Relaxed structures from a DFT study of an O vacancy near the interface of La-doped HfO2/SiO2 on Si(001)

They can include metastable forms and reference structures, such as a clean host or a free molecule. Learned potentials proposed many of the starting structures, and made any amorphous part.

A reaction's end (H4Hf29La4O127Si122), relaxed in r2SCAN:
286
Lattice="10.8885 0 0 0 10.8885 0 -0.2157 0.2866 38.3443" pbc="T T T"
Si 7.349 1.495 0.134
Si 6.416 6.608 0.319
Si 3.559 9.475 0.286
Si 9.244 3.975 0.446
Si 4.291 4.352 0.512
Si 1.643 7.014 0.463
Si 9.943 10.034 0.505
Si 0.675 0.963 0.596
Si 5.527 2.63 1.489
Si 5.314 8.329 1.521
Si 8.007 5.514 1.691
Si 10.876 8.211 1.657
Si 2.496 0.046 1.757
Si 8.243 0.096 1.794
Si 10.749 2.79 1.805
Si 2.774 5.529 1.86
Si 4.025 1.427 2.928
Si 6.717 4.068 3.03
Si 9.431 6.886 2.984
Si 6.719 9.608 2.957
Si 1.303 4.154 3.075
Si 4.076 6.993 3.108
Si 9.432 1.5 3.238
Si 1.251 9.549 3.161
Si 5.351 0.072 4.344
Si 2.687 2.778 4.378
Si 5.393 5.513 4.386
Si 10.792 5.533 4.383
Si 8.074 8.245 4.355
Si 10.806 0.07 4.491
Si 8.039 2.832 4.519
Si 2.656 8.247 4.492
Si 4.001 4.174 5.748
Si 1.323 1.435 5.792
Si 6.669 1.423 5.789
Si 9.451 4.199 5.798
Si 1.262 6.87 5.787
Si 6.758 6.867 5.759
Si 4.024 9.632 5.787
Si 9.41 9.591 5.776
Si 8.06 0.066 7.127
Si 5.332 2.813 7.138
Si 10.815 2.812 7.123
Si 2.631 5.507 7.126
Si 5.378 8.238 7.114
Si 10.793 8.251 7.134
Si 2.667 0.082 7.168
Si 8.104 5.545 7.168
Si 9.429 1.441 8.47
Si 3.99 1.465 8.528
Si 1.275 4.163 8.499
Si 6.716 4.165 8.497
Si 3.999 6.882 8.475
Si 9.454 6.911 8.523
Si 1.278 9.604 8.507
Si 6.717 9.605 8.497
Si 10.813 0.118 9.842
Si 5.379 0.104 9.853
Si 2.603 2.804 9.875
Si 8.049 2.771 9.855
Si 5.351 5.531 9.854
Si 10.823 5.542 9.855
Si 2.642 8.223 9.862
Si 8.077 8.264 9.864
Si 9.447 4.144 11.144
Si 3.977 4.158 11.204
Si 6.718 6.894 11.216
Si 4.013 9.629 11.174
Si 9.431 9.668 11.18
Si 1.253 1.466 11.27
Si 6.681 1.45 11.295
Si 1.299 6.859 11.263
Si 8.079 5.452 12.494
Si 10.796 8.31 12.498
Si 8.11 0.109 12.618
Si 5.238 2.805 12.645
Si 10.749 2.862 12.608
Si 2.652 5.442 12.641
Si 5.367 8.3 12.552
Si 2.682 10.978 12.558
Si 9.46 6.856 13.75
Si 6.673 4.175 13.908
Si 4.029 6.904 13.881
Si 1.274 9.664 13.87
Si 9.405 1.528 14.018
Si 6.738 9.636 13.962
Si 3.872 1.446 14.107
Si 1.27 4.081 14.083
Si 0.29 0.488 15.123
Si 0.195 5.879 15.133
Si 7.918 7.942 15.101
Si 2.453 8.079 15.134
Si 5.617 5.812 15.215
Si 5.581 0.325 15.294
Si 7.738 2.643 15.33
Si 1.955 2.2 15.458
O 1.32 6.984 15.58
O 6.788 6.894 15.673
O 6.667 1.469 15.766
H 5.019 5.242 16.448
O 8.861 8.421 16.355
O 3.14 8.626 16.509
H 10.774 10.871 16.453
O 10.402 5.478 16.555
O 8.163 3.443 16.694
O 5 10.522 16.655
O 2.001 2.392 17.126
Si 3.751 9.822 17.398
O 2.589 10.868 17.717
Si 8.879 8.36 17.956
Si 10.465 5.667 18.139
Si 8.095 3.981 18.215
Si 1.888 1.295 18.361
O 7.192 5.323 18.393
O 7.394 8.014 18.479
O 9.418 9.777 18.465
O 9.835 7.141 18.564
O 0.331 0.88 18.664
O 9.582 4.433 18.701
O 1.066 5.666 18.753
O 4.284 9.213 18.793
O 7.488 2.797 19.118
O 5.166 6.769 19.107
Si 6.782 6.678 19.19
Si 10.265 10.734 19.469
O 2.572 1.718 19.759
Si 4.25 7.923 19.778
O 5.676 0.969 19.982
O 3.224 4.76 19.977
Si 2.038 5.848 20.033
O 2.761 7.308 20.013
Si 6.506 2.3 20.301
O 0.295 9.63 20.287
O 9.285 0.604 20.47
O 5.555 3.611 20.615
O 7.284 6.727 20.729
O 2.847 9.948 20.94
O 5.069 8.531 21.064
O 0.565 3.146 21.217
Si 4.244 4.408 21.192
Hf 4.695 10.67 21.245
O 1.084 5.713 21.367
La 9.956 7.48 21.448
O 9.513 5.089 21.497
Si 1.373 9.856 21.524
O 8.405 9.187 21.641
Hf 2.143 2.069 21.721
O 7.363 2.133 21.679
Si 0.051 4.474 21.925
O 4.911 5.692 21.922
Hf 8.253 0.284 22.132
O 1.016 0.377 22.26
O 3.391 3.596 22.272
La 7.341 4.656 22.342
Hf 6.753 8.255 22.338
O 3.86 1.018 22.498
O 1.043 8.636 22.488
O 6.261 10.373 22.52
O 7.77 6.742 23.185
O -0.027 4.21 23.512
O 9.502 0.547 23.559
O 2.615 6.845 23.702
O 10.223 7.36 23.72
O 1.847 2.085 23.889
Hf 4.437 6.27 23.859
O 5.343 7.99 23.886
O 5.984 4.782 24.257
O 7.621 9.047 24.334
Hf 0.396 0.779 24.404
O 5.624 2.008 24.518
Hf 1.117 7.891 24.48
Hf 3.726 1.501 24.573
O 4.11 10.463 24.909
Hf 8.677 7.408 24.964
O 1.285 9.972 25.035
Hf 5.94 9.679 25.237
Hf -0.126 4.261 25.485
O 9.005 5.401 25.541
O 0.794 6.031 25.463
O 10.448 2.092 25.727
Hf 6.008 3.478 25.774
O 4.214 5.931 25.835
O 9.924 8.386 26.22
O 2.511 1.059 26.339
O 2.268 7.931 26.288
O 7.758 2.916 26.482
O 4.872 8.661 26.62
Hf 2.902 9.82 26.561
O 6.746 10.798 26.663
O 1.585 3.988 26.772
Hf 2.363 5.923 26.756
O 7.482 7.346 26.804
O 6.344 4.998 27.259
Hf 5.438 6.819 27.328
Hf 9.242 1.923 27.448
O 9.946 4.043 27.512
Hf 8.319 5.358 27.504
O 9.753 10.851 27.77
Hf 3.439 2.025 27.867
Hf 9.074 8.725 27.979
O 4.15 10.851 28.002
O 3.83 5.929 28.275
O 1.133 6.112 28.393
O 1.765 9.622 28.376
Hf 6.261 0.267 28.545
O 9.259 6.735 28.678
O -0.042 2.082 28.787
Hf 0.753 4.016 28.761
O 7.698 1.703 28.988
O 7.484 9.525 29.037
O 5.136 2.079 29.095
O 2.608 3.375 29.146
O 5.821 7.169 29.293
Hf 0.385 11.005 29.258
O 8.07 4.575 29.406
O 10.394 9.083 29.488
O 2.308 0.907 29.575
Hf 1.192 7.698 29.7
O 3.247 8.002 29.796
Hf 3.314 10.024 29.945
Hf 6.754 3.239 30.149
Hf 4.173 6.128 30.218
O 5.33 10.173 30.168
O 5.153 4.394 30.514
O 0.005 4.593 30.614
Hf 6.5 8.561 30.632
O 2.215 5.776 30.837
Hf 9.134 5.846 30.764
O 8.142 7.555 30.903
O -0.116 7.092 31.022
O -0.086 0.509 31.228
La 3.614 2.316 31.189
O 1.522 9.273 31.151
O 6.143 1.985 31.68
O 5.131 7.392 31.744
O 1.217 2.873 31.759
O 7.898 4.262 31.839
Si 1.37 4.659 31.782
O 3.407 10.867 31.854
La 9.781 8.892 32.018
Si 0.078 1.782 32.221
O 9.476 2.349 32.331
O 2.977 4.288 32.538
O 7.28 9.543 32.469
O 9.304 6.55 32.931
Hf 2.315 9.688 33.039
Si 8.505 3.398 33.08
O 0.68 5.198 33.133
Si 6.06 1.951 33.302
Si 4.64 7.415 33.305
O 3.108 7.916 33.331
O 4.839 3.014 33.636
O 0.559 1.325 33.722
O 5.811 0.44 33.822
Si 3.992 4.433 33.789
O 4.806 5.849 33.765
O 7.404 2.568 33.928
Si 10.181 5.606 33.87
O 0.33 9.711 33.863
Si 6.501 9.831 33.872
O 5.504 8.549 34.091
O 9.335 4.244 34.154
O 3.074 10.656 34.606
Si 0.07 11.056 34.781
O 3.251 4.428 35.195
O 7.417 9.849 35.225
O 9.444 0.5 35.255
O 10.562 6.193 35.321
Si 2.637 0.384 36.009
O 2.755 2.002 36.036
O 1.02 10.962 36.09
Si 8.26 10.796 36.234
Si 2.499 3.563 36.32
O 0.951 4.048 36.333
Si 0.107 5.404 36.66
O 7.27 0.968 37.013
O 3.499 10.62 37.231
H 6.833 7.418 37.426
O 9.052 9.944 37.372
O 9.685 4.992 37.496
O 0.973 6.463 37.498
H 0.797 1.799 37.619
O 3.154 3.932 37.73
O 8.022 3.118 38.189
O 5.085 5.758 38.195
O 2.412 8.475 38.231

A reaction's end (H6Hf29La4O127Si122), relaxed in HSE06:
288
Lattice="10.8885 0 0 0 10.8885 0 -0.2157 0.2866 38.3443" pbc="T T T"
Si 7.347 1.452 0.19
Si 6.392 6.539 0.339
Si 3.551 9.419 0.318
Si 9.236 3.925 0.481
Si 1.648 6.965 0.545
Si 0.663 0.902 0.64
Si 4.283 4.282 0.576
Si 9.931 9.981 0.562
Si 5.54 2.579 1.542
Si 5.31 8.275 1.542
Si 7.998 5.469 1.713
Si 10.874 8.168 1.708
Si 8.241 0.053 1.842
Si 10.746 2.741 1.834
Si 2.497 10.887 1.785
Si 2.783 5.478 1.922
Si 4.025 1.379 2.956
Si 9.422 6.837 3.009
Si 6.711 9.558 2.978
Si 6.725 4.025 3.063
Si 1.298 4.103 3.107
Si 4.087 6.953 3.144
Si 1.255 9.509 3.193
Si 9.435 1.459 3.272
Si 2.688 2.731 4.398
Si 5.402 5.471 4.41
Si 10.788 5.488 4.402
Si 8.071 8.202 4.371
Si 5.349 10.912 4.362
Si 8.044 2.792 4.547
Si 2.66 8.205 4.516
Si 10.812 10.92 4.513
Si 1.327 1.393 5.809
Si 6.668 1.379 5.798
Si 4.002 4.133 5.756
Si 9.454 4.159 5.817
Si 1.261 6.827 5.795
Si 6.763 6.827 5.775
Si 4.026 9.591 5.804
Si 9.411 9.55 5.781
Si 5.333 2.775 7.139
Si 10.82 2.773 7.13
Si 2.633 5.467 7.127
Si 5.383 8.197 7.12
Si 10.795 8.214 7.134
Si 8.064 10.915 7.127
Si 8.109 5.508 7.176
Si 2.672 10.931 7.176
Si 3.993 1.43 8.525
Si 9.432 1.403 8.465
Si 1.279 4.127 8.495
Si 6.717 4.128 8.49
Si 4.001 6.843 8.469
Si 9.459 6.878 8.52
Si 1.28 9.566 8.501
Si 6.722 9.567 8.492
Si 10.82 0.084 9.83
Si 8.051 2.736 9.838
Si 5.357 5.497 9.842
Si 10.829 5.51 9.84
Si 2.644 8.187 9.847
Si 5.386 10.959 9.837
Si 2.607 2.769 9.864
Si 8.083 8.232 9.854
Si 9.448 4.113 11.114
Si 4.018 9.595 11.146
Si 3.981 4.126 11.182
Si 1.303 6.826 11.242
Si 6.724 6.863 11.198
Si 9.438 9.635 11.161
Si 1.258 1.433 11.254
Si 6.685 1.418 11.271
Si 8.088 5.42 12.464
Si 5.371 8.274 12.52
Si 10.804 8.277 12.473
Si 2.694 10.944 12.527
Si 5.242 2.773 12.611
Si 10.751 2.837 12.573
Si 2.657 5.415 12.609
Si 8.119 10.97 12.584
Si 9.467 6.824 13.721
Si 4.031 6.878 13.842
Si 1.285 9.633 13.832
Si 6.675 4.145 13.865
Si 6.743 9.613 13.918
Si 9.408 1.506 13.975
Si 1.272 4.059 14.035
Si 3.884 1.416 14.067
Si 7.911 7.913 15.049
Si 0.3 0.467 15.058
Si 0.209 5.854 15.101
Si 2.465 8.055 15.101
Si 5.615 5.781 15.165
Si 5.601 0.305 15.254
Si 7.747 2.626 15.286
Si 1.962 2.177 15.381
O 1.336 6.958 15.534
O 6.778 6.869 15.608
O 6.681 1.451 15.723
O 8.841 8.388 16.306
H 5.019 5.212 16.399
H 10.788 10.857 16.389
O 10.434 5.457 16.528
O 3.156 8.601 16.475
O 8.184 3.457 16.624
O 5.029 10.481 16.604
O 1.996 2.375 17.041
Si 3.77 9.806 17.346
O 2.622 10.87 17.636
Si 8.867 8.347 17.905
Si 8.095 3.993 18.146
Si 10.465 5.67 18.108
Si 1.885 1.279 18.271
O 7.188 5.33 18.326
O 7.389 8.007 18.446
O 9.399 9.776 18.375
O 9.83 7.141 18.513
O 0.339 0.837 18.561
O 9.567 4.45 18.668
O 1.049 5.666 18.75
O 4.298 9.221 18.761
O 7.489 2.794 19.017
Si 6.776 6.669 19.148
O 5.16 6.767 19.063
Si 10.257 10.718 19.378
O 2.539 1.729 19.665
Si 4.239 7.912 19.735
O 5.582 1.108 19.877
O 3.24 4.788 19.931
Si 2.036 5.848 20.014
O 2.749 7.312 19.963
Si 6.51 2.359 20.222
O 0.257 9.611 20.214
O 9.294 0.626 20.359
O 5.639 3.732 20.532
O 7.262 6.712 20.689
O 2.797 10.002 20.797
O 5.028 8.523 21.03
Si 4.264 4.397 21.122
Hf 4.689 10.664 21.051
O 0.581 3.124 21.29
O 1.109 5.692 21.361
Si 1.351 9.852 21.43
La 9.949 7.463 21.451
Hf 2.145 1.982 21.641
O 7.374 2.17 21.585
O 9.535 5.059 21.584
O 8.483 9.202 21.599
Hf 8.303 0.323 22.04
Si 0.09 4.468 21.98
O 4.843 5.649 21.972
O 3.472 3.43 22.094
O 0.974 0.349 22.195
O 6.334 10.436 22.181
La 7.315 4.715 22.323
Hf 6.764 8.362 22.296
O 1.077 8.622 22.391
O 3.86 0.858 22.459
O 7.828 6.834 23.103
O 9.513 0.688 23.504
O 0.085 4.258 23.576
O 2.684 6.982 23.738
O 10.253 7.463 23.708
O 1.934 2.022 23.826
Hf 4.479 6.311 23.896
O 5.389 8.033 23.878
H 2.996 4.218 23.981
O 7.607 9.198 24.186
O 6.076 4.924 24.311
Hf 0.395 0.876 24.369
O 5.576 2.229 24.432
Hf 1.157 8.008 24.417
Hf 3.837 1.388 24.459
H 3.239 4.275 24.693
Hf 8.662 7.511 24.893
O 1.382 10.1 24.957
O 4.407 10.461 25.071
O 0.796 6.163 25.43
Hf -0.112 4.396 25.541
Hf 6.094 9.363 25.497
O 9.027 5.56 25.639
O 10.522 2.222 25.752
Hf 6.092 3.548 25.798
O 4.178 5.987 25.88
O 9.717 8.699 26.108
O 2.704 1.131 26.323
O 7.023 7.622 26.314
O 2.139 8.072 26.311
O 7.807 2.881 26.444
Hf 2.974 9.895 26.58
O 1.556 4.174 26.82
Hf 2.312 6.09 26.762
O 4.648 8.626 26.819
O 7.095 10.354 27.034
O 6.451 5.083 27.279
Hf 5.379 6.815 27.375
Hf 9.338 2.106 27.503
O 9.988 4.167 27.631
Hf 8.398 5.462 27.612
Hf 3.662 2.031 27.848
Hf 8.919 9.183 27.846
O 9.876 11.071 27.761
O 4.274 10.903 28.065
O 3.759 5.939 28.314
O 8.935 7.167 28.304
O 1.062 6.236 28.417
O 1.822 9.725 28.407
Hf 6.353 0.279 28.765
O 0.072 2.222 28.86
Hf 0.931 4.136 28.883
O 7.769 1.821 29.05
O 2.724 3.298 29.057
Hf 0.449 0.263 29.32
O 5.23 2.062 29.272
O 5.76 7.214 29.334
O 10.352 9.258 29.392
O 7.65 9.725 29.496
O 8.104 4.733 29.552
Hf 1.047 7.902 29.57
O 2.365 0.914 29.712
O 3.084 7.952 29.949
Hf 3.316 10.017 30.005
Hf 4.106 6.123 30.244
O 5.322 10.108 30.234
Hf 6.801 3.299 30.256
O 5.177 4.427 30.567
O -0.065 4.531 30.745
O 2.232 5.264 30.694
Hf 6.509 8.507 30.738
O -0.153 7.129 30.908
Hf 9.154 5.779 31.048
O 8.131 7.454 30.959
O 1.407 9.374 31.144
La 3.643 2.359 31.211
O 10.689 0.55 31.253
O 6.178 2.018 31.774
O 1.207 2.787 31.845
O 5.091 7.336 31.806
Si 1.334 4.512 31.869
La 9.737 8.991 31.88
O 3.41 10.811 31.909
O 7.898 4.242 32.002
Si 0.037 1.741 32.315
O 9.468 2.349 32.509
O 7.269 9.463 32.575
O 2.929 4.231 32.711
O 9.362 6.549 33.027
Hf 2.264 9.656 33.05
O 0.664 5.157 33.187
Si 8.491 3.381 33.253
O 3.047 7.874 33.323
Si 6.061 1.937 33.391
Si 4.581 7.38 33.359
O 4.841 2.99 33.721
O 0.535 1.225 33.781
O 0.251 9.637 33.848
O 5.822 0.411 33.869
Si 3.979 4.393 33.915
O 4.751 5.832 33.862
Si 10.211 5.596 33.981
Si 6.465 9.782 33.953
O 7.382 2.553 34.074
O 5.425 8.53 34.142
O 9.317 4.27 34.293
O 3.01 10.591 34.635
Si 0.018 10.945 34.816
O 9.397 0.4 35.295
O 7.34 9.785 35.327
O 3.316 4.36 35.358
O 10.629 6.181 35.41
Si 2.582 0.304 36.043
O 2.693 1.921 36.086
O 0.971 10.851 36.121
Si 8.223 10.726 36.303
Si 2.498 3.48 36.418
O 0.963 4 36.397
Si 0.126 5.351 36.74
O 7.253 0.917 37.078
O 3.462 10.545 37.252
H 6.797 7.339 37.437
O 9.026 9.889 37.438
O 9.682 4.936 37.531
H 0.761 1.714 37.648
O 0.978 6.386 37.605
O 3.125 3.796 37.853
O 8.012 3.072 38.23
O 5.058 5.687 38.233
O 2.408 8.414 38.288

A reaction's end (H6Hf29La4O127Si122), relaxed in HSE06:
288
Lattice="10.8885 0 0 0 10.8885 0 -0.2157 0.2866 38.3443" pbc="T T T"
Si 7.342 1.466 0.186
Si 6.384 6.55 0.332
Si 3.546 9.436 0.309
Si 9.234 3.937 0.476
Si 1.648 6.981 0.545
Si 0.661 0.919 0.637
Si 4.275 4.295 0.581
Si 9.931 9.999 0.559
Si 5.536 2.591 1.539
Si 5.305 8.289 1.534
Si 7.994 5.481 1.705
Si 10.87 8.182 1.704
Si 2.494 0.013 1.78
Si 8.237 0.067 1.838
Si 10.741 2.755 1.832
Si 2.78 5.495 1.925
Si 4.02 1.391 2.952
Si 9.417 6.85 3.002
Si 6.706 9.569 2.971
Si 6.721 4.038 3.058
Si 1.292 4.117 3.104
Si 4.085 6.97 3.142
Si 1.251 9.522 3.188
Si 9.43 1.471 3.269
Si 5.343 0.034 4.356
Si 2.682 2.742 4.393
Si 5.398 5.483 4.404
Si 10.78 5.5 4.396
Si 8.064 8.212 4.364
Si 10.806 0.043 4.508
Si 8.037 2.803 4.542
Si 2.654 8.218 4.512
Si 3.995 4.145 5.75
Si 1.321 1.404 5.803
Si 6.661 1.389 5.792
Si 9.447 4.169 5.812
Si 1.254 6.838 5.789
Si 6.757 6.837 5.769
Si 4.02 9.602 5.8
Si 9.404 9.56 5.774
Si 5.325 2.784 7.132
Si 10.812 2.782 7.123
Si 2.625 5.476 7.12
Si 5.375 8.206 7.113
Si 10.787 8.223 7.127
Si 8.056 10.923 7.12
Si 8.101 5.517 7.171
Si 2.664 10.941 7.17
Si 3.985 1.438 8.518
Si 9.424 1.409 8.457
Si 1.271 4.135 8.488
Si 6.709 4.135 8.483
Si 3.993 6.851 8.462
Si 9.451 6.886 8.513
Si 1.272 9.574 8.494
Si 6.714 9.575 8.485
Si 5.377 0.076 9.829
Si 10.811 0.089 9.822
Si 8.042 2.741 9.829
Si 5.347 5.502 9.834
Si 10.82 5.515 9.832
Si 2.635 8.193 9.839
Si 8.073 8.237 9.846
Si 2.597 2.776 9.857
Si 9.439 4.116 11.105
Si 4.009 9.6 11.137
Si 1.248 1.438 11.245
Si 3.972 4.131 11.175
Si 1.294 6.831 11.233
Si 6.714 6.866 11.189
Si 9.43 9.639 11.152
Si 6.676 1.422 11.263
Si 8.077 5.421 12.454
Si 5.36 8.276 12.511
Si 10.792 8.278 12.464
Si 2.682 10.947 12.518
Si 5.232 2.775 12.603
Si 10.74 2.84 12.565
Si 2.647 5.419 12.6
Si 8.11 10.972 12.574
Si 9.458 6.822 13.711
Si 4.02 6.881 13.835
Si 1.274 9.634 13.821
Si 6.665 4.145 13.856
Si 6.737 9.611 13.907
Si 9.397 1.508 13.965
Si 1.263 4.06 14.026
Si 3.873 1.417 14.058
Si 0.288 0.468 15.048
Si 7.901 7.908 15.038
Si 0.2 5.853 15.094
Si 2.452 8.057 15.092
Si 5.591 0.301 15.238
Si 5.603 5.779 15.154
Si 7.734 2.622 15.275
Si 1.949 2.177 15.371
O 1.325 6.959 15.525
O 6.766 6.867 15.597
O 6.669 1.445 15.71
O 8.835 8.371 16.297
H 5.007 5.209 16.387
H 10.778 10.86 16.379
O 10.429 5.45 16.521
O 3.138 8.603 16.469
O 8.165 3.441 16.622
O 5.024 10.472 16.589
O 1.975 2.373 17.033
Si 3.765 9.804 17.334
O 2.629 10.877 17.634
Si 8.857 8.33 17.894
Si 8.079 3.979 18.142
Si 10.455 5.654 18.103
Si 1.874 1.278 18.263
O 7.172 5.316 18.318
O 7.379 7.99 18.435
O 9.385 9.763 18.356
O 9.822 7.128 18.507
O 0.334 0.816 18.559
O 9.554 4.433 18.653
O 4.299 9.213 18.746
O 1.036 5.635 18.752
O 7.475 2.79 19.029
O 5.139 6.752 19.034
Si 6.755 6.655 19.133
Si 10.236 10.703 19.364
O 2.522 1.745 19.655
Si 4.218 7.893 19.709
O 5.576 1.077 19.843
O 2.728 7.297 19.934
O 3.226 4.777 19.966
Si 2.02 5.833 20.017
Si 6.483 2.336 20.215
O 0.219 9.589 20.21
O 9.267 0.618 20.334
O 5.594 3.685 20.538
O 7.225 6.7 20.677
O 2.767 9.99 20.722
O 4.996 8.496 21.014
Hf 4.659 10.631 20.996
Si 4.241 4.363 21.159
O 0.54 3.128 21.256
O 1.092 5.691 21.365
La 9.944 7.468 21.449
Si 1.342 9.842 21.398
O 9.518 5.075 21.51
Hf 2.101 1.996 21.621
O 7.334 2.143 21.589
O 8.451 9.184 21.555
Hf 8.265 0.292 22.004
Si 0.053 4.471 21.952
O 4.88 5.597 21.993
O 3.421 3.432 22.146
O 6.296 10.412 22.15
O 0.956 0.336 22.162
La 7.338 4.706 22.302
Hf 6.745 8.335 22.273
O 3.805 0.824 22.4
O 1.121 8.604 22.364
O 7.859 6.831 23.074
O 9.461 0.65 23.48
O -0.024 4.245 23.543
O 2.725 6.902 23.7
O 10.278 7.492 23.708
O 1.839 2.009 23.818
Hf 4.521 6.257 23.903
O 5.394 7.98 23.859
O 7.582 9.189 24.151
O 6.174 4.869 24.336
Hf 0.321 0.835 24.362
Hf 3.672 1.252 24.399
Hf 1.215 7.964 24.375
O 5.169 2.37 24.625
Hf 8.671 7.528 24.881
O 1.411 10.099 24.931
O 4.388 10.382 25.046
O 0.837 6.114 25.369
Hf -0.138 4.384 25.519
Hf 6.089 9.326 25.49
O 10.504 2.195 25.733
O 9.056 5.607 25.655
Hf 6.049 3.601 25.893
O 4.191 5.858 25.861
O 9.67 8.744 26.097
O 2.771 1.118 26.339
O 7.84 2.941 26.31
O 7.005 7.561 26.274
O 2.146 8.025 26.277
Hf 2.972 9.845 26.595
O 1.515 4.148 26.809
Hf 2.317 6.029 26.752
O 4.63 8.568 26.783
H 4.346 3.485 26.948
O 7.089 10.297 27.008
H 5.543 1.648 27.144
O 6.462 5.069 27.355
Hf 5.372 6.799 27.383
Hf 9.288 2.127 27.478
O 9.959 4.163 27.611
Hf 8.411 5.5 27.622
O 9.848 11.094 27.757
Hf 8.893 9.217 27.852
Hf 3.663 1.956 27.963
O 4.217 10.76 28.131
O 3.755 5.953 28.31
O 8.945 7.202 28.309
O 1.066 6.224 28.407
O 1.769 9.709 28.381
Hf 6.284 0.333 28.703
O 0.03 2.227 28.843
Hf 0.903 4.113 28.871
O 7.7 1.899 28.965
O 2.695 3.337 29.114
Hf 0.431 0.27 29.293
O 5.768 7.258 29.311
O 5.158 2.031 29.447
O 10.333 9.285 29.405
O 7.621 9.781 29.47
O 2.385 0.942 29.599
O 8.127 4.759 29.567
Hf 1.04 7.907 29.554
O 3.084 7.977 29.901
Hf 3.312 10.021 29.997
Hf 4.104 6.156 30.248
Hf 6.795 3.334 30.293
O 5.31 10.148 30.268
O 5.199 4.477 30.575
O -0.031 4.577 30.737
Hf 6.51 8.561 30.717
O 2.268 5.395 30.792
O -0.162 7.161 30.907
O 8.127 7.485 30.958
Hf 9.158 5.814 31.055
O 1.413 9.386 31.129
O -0.173 0.583 31.24
La 3.638 2.348 31.282
O 6.222 2.067 31.824
O 1.201 2.828 31.841
O 5.084 7.382 31.79
Si 1.352 4.56 31.884
La 9.731 9.02 31.874
O 3.358 10.875 31.896
O 7.905 4.276 32.02
Si 0.039 1.775 32.306
O 9.462 2.369 32.498
O 7.276 9.503 32.57
O 2.921 4.215 32.755
O 9.362 6.586 33.037
Hf 2.244 9.69 33.045
O 0.67 5.204 33.194
Si 8.504 3.408 33.264
Si 4.579 7.421 33.344
O 3.046 7.919 33.317
Si 6.088 1.977 33.433
O 0.531 1.257 33.774
O 4.866 3.029 33.757
O 4.742 5.87 33.847
O 0.246 9.67 33.846
O 5.834 0.446 33.89
Si 3.987 4.424 33.935
Si 6.473 9.812 33.949
Si 10.217 5.635 33.986
O 7.41 2.589 34.118
O 5.428 8.564 34.13
O 9.343 4.296 34.293
O 3.01 10.622 34.624
Si 0.015 10.981 34.813
O 9.396 0.431 35.297
O 7.35 9.8 35.322
O 3.348 4.402 35.391
O 10.626 6.216 35.42
Si 2.585 0.332 36.034
O 2.704 1.95 36.078
O 0.973 10.885 36.114
Si 8.224 10.745 36.301
Si 2.504 3.506 36.42
O 0.968 4.024 36.376
Si 0.127 5.368 36.737
O 7.248 0.929 37.077
O 3.457 10.565 37.245
H 6.788 7.346 37.428
O 9.029 9.907 37.434
O 9.686 4.942 37.526
H 0.761 1.736 37.647
O 0.981 6.392 37.612
O 3.101 3.808 37.871
O 8.009 3.085 38.226
O 5.05 5.697 38.231
O 2.404 8.43 38.283
